{"formula": "Sr3Mg2CoO6", "sg": "C2, monoclinic", "xc": "AM05", "ΔE_f [eV/atom]": -2.33}